Calculated properties

Within DFT-PBE, a neutral Ir vacancy in Al2Ir in P4/mmm (24-atom cell) is found to have a mean outward displacement of first-shell atoms from the defect site of -0.028 angstrom and a greatest distance moved by any host atom of 0.094 angstrom.

Within DFT-PBE, a neutral germanium vacancy defect (Vac_Ge) in Sn3Ge3N8 in R3 (28-atom simulation cell) is found to have a mean outward displacement of first-shell atoms from the defect site of 0.274 angstrom and a greatest distance moved by any host atom of 0.611 angstrom.